SnGe14C (P3m1), neutral Ge vacancy (site 11 of 14), 48-atom cell / GFN1-xTB (tight binding) / density of states within about 0.4 eV of the Fermi level: 0.233 states/eV per atom